crystal  symmetry  case  theory  PBEsol energy above the lower-energy polymorph reported for this attempt [meV per atom]
ZrRhSb  Pnma  compare: structure  PBEsol against the same structure relaxed again  159